Computed values

Crystal, Space group, System, Functional, Remark, Result, expt.
Mg2ZnC3N6, C2/m, -, r2SCAN, -, frequency of the lowest Γ-point optical mode (negative values denote imaginary frequencies) 134.8 1/cm; average electronic part of the relative permittivity 3.601; directionally averaged long-wavelength refractive index 1.898, -
MoSe2, R-3m, -, rVV10, -, frequency of the lowest Γ-point optical mode (negative values denote imaginary frequencies) 145.1 1/cm, -
HfNb2RuN4, P3m1, -, MS0, -, average volume per atom 11 A^3/atom, -
AlAs, -, -, HISS, -, calculated Eg (direct) 3.356 eV, smallest direct gap = 2.95 eV (cubic)
ZnCd3SeTe3, Pmm2, -, GLLB-SC, -, average electron effective mass 0.08 mₑ, -
PbS2, Fd-3m, -, LAK, -, average volume per atom 27 A^3/atom, -
Zr4GeC2As, P-6m2, -, WC, -, calculated electronic band gap 0.0 eV, -
YRhPtPd, Pmmm, -, r2SCAN+SOC, -, enthalpy of formation -0.8 eV atom⁻¹, -
Sr3Ga4, Immm, -, HSE06, -, calculated electronic band gap 0.0 eV, -
Li3AuCl4, R3m, -, vdW-DF2, -, frequency of the lowest Γ-point optical mode (negative values denote imaginary frequencies) -58.92 1/cm, -
Zr3Ta2Al, Cmmm, -, r2SCAN, -, enthalpy of formation 0.0 eV atom⁻¹, -
SrHg3Ga, I4mm, -, r2SCAN+D3(BJ), -, enthalpy of formation -0.4 eV atom⁻¹, -
Ba2AuP, R3m, -, PBEsol, without LO-TO splitting, highest-frequency Γ mode without LO–TO splitting 203 1/cm, -
ZrRu2In, Fm-3m, -, PET-OMat-S (machine-learned potential), -, average volume per atom 17 A^3/atom, -
CsCl-type MnPd, -, shear strain of +1.8% between the [110] and [001] directions, PBEsol+DMFT, not the ground state, highest long-lived on-site d-electron moment in the paramagnetic (PM) phase 3.976 μB; maximum instantaneous local moment of a d shell 4.051 μB, -
MgS, F-43m, -, GW (G0W0@PBE), -, calculated Eg (direct) 5.141 eV, -